According to r2SCAN meta-GGA, a Ge$_{7}$Si$_{25}$(001) slab (space group P1) (GeSi$_{3}$-terminated, with GeSi$_{3}$ and 4 Si beneath, from the bulk band edges) has an ionisation energy of 5.2 eV.

At the HSE06 hybrid DFT level, the (01-12) surface of BaNi2(AsO4)2 (space group R-3) (ending in O over Ni, from the bulk band edges) shows an ionisation energy of 7.7 eV.

According to HSE06 hybrid DFT, a β-LVOP(100) slab (O-terminated, with O, 2 Li and O beneath, from the bulk band edges) has an ionisation energy of 7.5 eV.

According to r²SCAN+U, a (110) slab of FeSiO$_{3}$ (iron(II) metasilicate) (space group C2/c) (O-terminated, with Fe beneath, from the bulk band edges) has an ionisation energy of 5.8 eV.

According to HSE06 hybrid DFT, a (010) slab of TmP$_{5}$ (thulium pentaphosphide) (space group P2$_{1}$/m) (P-terminated, with P and P beneath, from the bulk band edges) (remark: 4f levels left out) has an ionisation energy of 5.6 eV.

At the HSE06 hybrid DFT level, a (011) slab of Ca$_{2}$SiO$_{4}$ (calcium orthosilicate) (space group P2$_{1}$/c) (CaO-terminated, with Ca beneath, from the bulk band edges) shows an ionisation energy of 6.4 eV.

At the r²SCAN+rVV10 level, the (001) surface of AgIn3As2S2 (space group P-4m2) (ending in half a plane of Ag over S, from the bulk band edges) shows an ionisation energy of 5.4 eV.

According to HSE06 hybrid DFT, the (10-10) surface of Sr3MnSn2O9 (space group P-3m1) (ending in half a plane of O over SrMnO, from the bulk band edges) has an ionisation energy of 7.0 eV.

According to r²SCAN+U, a MnTiSb$_{2}$O$_{8}$(010) slab (space group Cmmm) (terminated by 2 O, with MnTiSb$_{2}$O$_{4}$ beneath, from the bulk band edges) has an ionisation energy of 6.3 eV.

According to r2SCAN meta-GGA, a (0001) slab of akimotoite (magnesium metasilicate) (space group R$\bar{3}$) (Mg-terminated, with 3 O beneath, from the bulk band edges) has an ionisation energy of 5.2 eV.

According to HSE06 hybrid DFT, a Hf$_{2}$N$_{2}$S(001) slab (space group Immm) (terminated by half a plane of S, with Hf beneath, from the bulk band edges) has an ionisation energy of 7.0 eV.

At the HSE06 hybrid DFT level, a Zn$_{4}$P$_{6}$N$_{12}$Se(100) slab (space group I$\bar{4}$3m) (terminated by half a plane of P, with 2 Zn beneath, from the bulk band edges) shows an ionisation energy of 7.2 eV.

According to r²SCAN+rVV10, a BaSeF(110) slab (space group C2/m) (Ba-terminated, with F beneath, from the bulk band edges) has an ionisation energy of 4.0 eV.

According to HSE06 hybrid DFT, an In$_{3}$GaSb$_{4}$(101) slab (space group I$\bar{4}$2m) (Sb-terminated, with In beneath, from the bulk band edges) has an ionisation energy of 4.6 eV.

According to r²SCAN+U, a MnFe$_{3}$O$_{5}$(001) slab (space group Cmcm) (O-terminated, with Fe beneath, from the bulk band edges) has an ionisation energy of 5.4 eV.

At the HSE06 hybrid DFT level, a Li$_{8}$PtO$_{6}$(0001) slab (space group R$\bar{3}$) (terminated by 3 Li, with 3 O beneath, from the bulk band edges) shows an ionisation energy of 4.0 eV.

According to r²SCAN+rVV10, an AgZnGaSe$_{3}$(010) slab (space group Cm) (AgZnGaSe$_{3}$-terminated, with AgZnGaSe$_{3}$ beneath, from the bulk band edges) has an ionisation energy of 5.3 eV.

According to r2SCAN meta-GGA, a (110) slab of AgTiO(AsO$_{4}$) (space group C2/c) (O-terminated, with AgOAs beneath, from the bulk band edges) has an ionisation energy of 6.7 eV.

According to HSE06 hybrid DFT, a Sr$_{3}$Te$_{2}$S(10$\bar{1}$1) slab (space group P$\bar{3}$m1) (terminated by half a plane of Sr, with Te, Sr and S beneath, from the bulk band edges) has an ionisation energy of 4.4 eV.

According to r2SCAN meta-GGA, a Sr$_{2}$SiO$_{3}$Cl$_{2}$(101) slab (space group I4/m) (terminated by half a plane of Cl, with Sr, OCl, Sr, Cl, O, half a plane of Cl and SrSi beneath, from the bulk band edges) has an ionisation energy of 7.8 eV.

According to r²SCAN+rVV10, a CdZnSe$_{2}$(010) slab (space group Pmn2$_{1}$) (CdSe-terminated, with CdSe beneath, from the bulk band edges) has an ionisation energy of 5.8 eV.

According to r2SCAN meta-GGA, the (100) surface of Ag2S2O7 (space group P-1) (ending in O over O, O and 2 Ag, from the bulk band edges) has an ionisation energy of 7.0 eV.

According to HSE06 hybrid DFT, an Ag$_{2}$CdSiTe$_{2}$Se$_{2}$(113) slab (space group Fmm2) (Te-terminated, with Si beneath, from the bulk band edges) has an ionisation energy of 5.3 eV.

According to r2SCAN meta-GGA, a skutterudite iridium triphosphide(310) slab (terminated by P (out of 3 P), with 2 Ir beneath, from the bulk band edges) has an ionisation energy of 4.3 eV.